First-principles data

hexagonal BaMnS<sub>3</sub> (P6<sub>3</sub>/mmc)
functional: MACE-MPA-0 (machine-learned potential)
shear modulus (Hill average): 9.78 GPa
Young's modulus (Hill average): 27.39 GPa
Poisson's ratio (Hill average): 0.401

tetragonal CuAl<sub>3</sub> (P4/mmm)
functional: MACE-MPA-0 (machine-learned potential)
shear modulus (Hill average): 26.80 GPa
Young's modulus (Hill average): 73.76 GPa
energy relative to the Cmmm structure: -54.72 meV/atom
Poisson's ratio (Hill average): 0.376
longitudinal speed of sound in a polycrystal: 5.824 km/s
transverse speed of sound in a polycrystal: 2.594 km/s

trigonal ordered HgS<sub>0.5</sub>Se<sub>0.5</sub> (P3m1)
functional: DFT-PBE
remark: doubtful
shear modulus (Hill average): 13.77 GPa
Young's modulus (Hill average): 37.51 GPa
elastic constant C11: 64.55 GPa
elastic constant C12: 39.92 GPa
elastic constant C13: 30.89 GPa
elastic constant C33: 76.90 GPa

monoclinic Ga<sub>3</sub>As<sub>2</sub>Sb (Pm), using the Al<sub>3</sub>As<sub>2</sub>Sb cell parameters
functional: MACE-MPA-0+D3(BJ) (machine-learned potential)
shear modulus (Hill average): 29.73 GPa
Young's modulus (Hill average): 77.32 GPa
Poisson's ratio (Hill average): 0.301
longitudinal speed of sound in a polycrystal: 4.378 km/s
transverse speed of sound in a polycrystal: 2.338 km/s
elastic Debye temperature: 267.8 K

rhombohedral Al<sub>4</sub>C<sub>2</sub>Si (R3m)
functional: PET-MAD-S 1.6 (machine-learned potential)
remark: doubtful: it relaxed to a cell whose proportions differ from the given one's by over 8%
shear modulus (Hill average): 33.98 GPa
Young's modulus (Hill average): 91.82 GPa
elastic constant C11: 165.9 GPa
elastic constant C12: 56.84 GPa
elastic constant C13: 71.96 GPa
elastic constant C33: 197.8 GPa

WMo3 (P2/m)
functional: SevenNet-l3i5 (machine-learned potential)
shear modulus (Hill average): 53.67 GPa
Young's modulus (Hill average): 151.3 GPa
Poisson's ratio (Hill average): 0.410
longitudinal speed of sound in a polycrystal: 5.361 km/s
transverse speed of sound in a polycrystal: 2.095 km/s
elastic Debye temperature: 280.5 K

trigonal Zn<sub>6</sub>SSe<sub>4</sub>Te (P3m1)
functional: PET-OMat-S (machine-learned potential)
shear modulus (Hill average): 26.69 GPa
Young's modulus (Hill average): 68.76 GPa
elastic constant C11: 95.30 GPa
elastic constant C12: 35.41 GPa
elastic constant C13: 30.20 GPa
elastic constant C33: 104.4 GPa

tetragonal ordered GeTe<sub>0.5</sub>S<sub>0.5</sub> (P4/mmm)
functional: rev-vdW-DF2
shear modulus (Hill average): 40.04 GPa
Young's modulus (Hill average): 96.37 GPa
elastic constant C11: 107.5 GPa
elastic constant C12: 51.15 GPa
elastic constant C13: 4.02 GPa
elastic constant C33: 154.0 GPa